silicon-I, Y_i center, charge 0, spin 3/2, about Td symmetry, nucleus: Si with 4 Si at 2.30 to 2.35 Å, 4.86 Å from the atom with the most spin, mean of 4 alike
functional: HSE
remark: the ground state is unsure; probably depends on the cell's size
net unpaired spin inside the atomic Voronoi polyhedron: 0.013 electrons
s-orbital spin population in the atom's PAW sphere: 0.002 electrons
PAW-sphere p spin population of the atom: -0.003 electrons
integrated d spin density inside the atomic PAW sphere: 0.002 electrons